{"formula": "LiMgPtSn", "sg": "F-43m", "xc": "the Boltzmann equation for a metal (on r²SCAN's electron-phonon coupling, with PBEsol's spin-orbit correction)", "electron mean free path λ at 300 K (r2SCAN, with any SOC correction) [nm]": 13.3, "phonon contribution to the electrical resistivity at 300 K at the r2SCAN level, with any spin-orbit coupling (SOC) correction included [μΩ·cm]": 10.01, "r2SCAN resistivity of a square wire of width 8 nm at 300 K, including any spin-orbit correction [μΩ·cm]": 23.6, "τ_Drude(300 K) [fs]": 12.4, "maximum-to-minimum directional resistivity ratio from r2SCAN with any spin-orbit coupling correction": 1.00, "lowest principal value of ρ_e-ph at 300 K from r2SCAN with any correction for spin-orbit interaction [μΩ·cm]": 10.01}
{"formula": "NaCl-type scandium monoselenide", "xc": "phonons alone in r²SCAN, at 300 K", "electron mean free path λ at 300 K (r2SCAN, with any SOC correction) [nm]": 1.8, "phonon contribution to the electrical resistivity at 300 K at the r2SCAN level, with any spin-orbit coupling (SOC) correction included [μΩ·cm]": 55.80}
{"formula": "PdAsTe", "sg": "P213", "xc": "the Boltzmann equation for a metal (on r²SCAN's electron-phonon coupling, with PBEsol's spin-orbit correction)", "electron mean free path λ at 300 K (r2SCAN, with any SOC correction) [nm]": 6.3, "phonon contribution to the electrical resistivity at 300 K at the r2SCAN level, with any spin-orbit coupling (SOC) correction included [μΩ·cm]": 30.08, "r2SCAN resistivity of a square wire of width 8 nm at 300 K, including any spin-orbit correction [μΩ·cm]": 55.5, "τ_Drude (300 K, r2SCAN, SOC-corrected where applicable) [fs]": 10.1, "maximum-to-minimum directional resistivity ratio": 1.00, "ρ_el-ph (T = 300 K, lowest-resistivity direction) [μΩ·cm]": 30.08}
{"formula": "Zr4SiC3", "sg": "P63/mmc", "xc": "phonons alone in r²SCAN, at 300 K", "electron mean free path λ at 300 K (r2SCAN, with any SOC correction) [nm]": 6.8, "ρ_ph(300 K) [μΩ·cm]": 29.50}